With LDA, we obtain for an antiparallel bilayer of PtSe2 on GaSe in AbbA CbA stacking (sites lettered from the bottom, anions in capitals, strained to a common lattice) (remark: not checked against measurements) a ΔE_stack w.r.t. AbbA BaC of -11.41 meV per unit cell, a perpendicular distance between facing atomic planes of neighbouring layers of 2.789 Å, a potential step (top vacuum minus bottom vacuum) of -268.3 mV, an interlayer C-mode frequency (rigid-layer approximation) of 19.8 cm^-1 and a rigid-layer compressional mode frequency of 23.8 cm^-1.
Calculations on an antiparallel bilayer of CdI2-type CaCl2 on InSe in AbbA AcB stacking (stacking notation starts at the bottom, capitals mark anions, common in-plane lattice imposed on the layers) with rev-vdW-DF2 (remark: not checked against measurements; sensitive to the choice of valence shells) yield a ΔE_stack w.r.t. AbbA BaC of 68.61 meV per unit cell and a perpendicular distance between facing atomic planes of neighbouring layers of 3.772 Å.